At the r2SCAN meta-GGA level, Mg on Hf's site next to a vacancy of O in HfZrO4 [Pc] (on the O site with 2 Hf + 1 Zr neighbours at a mean 2.11 Å, net spin 0 μB at charge 0 and 1 μB at charge -1) (remark: the host also self-traps holes; such barriers missed their lab check, and real ones can be far lower) shows a classical hole-capture energy barrier from the crossing of the configuration-coordinate curves, initial charge -1 of 1.63 eV and a non-radiative hole-capture barrier by Marcus theory, starting from charge state -1 of 1.63 eV.

According to r2SCAN on HSE06 geometries, an oxygen monovacancy adjacent to a strontium-for-hafnium substitution in baddeleyite-type HfO2 (charge -1, spin 1/2, on the O site with 3 Hf at a mean 2.08 Å, about C1 symmetry, nucleus: Sr with 6 O at 2.27 to 2.54 Å, part of the defect, 3.74 Å from the atom with the most spin) has a ⁸⁷Sr QCC (eQV_zz/h) of 102 MHz and a spin density integrated over the atom's Voronoi cell of 0.157 electrons.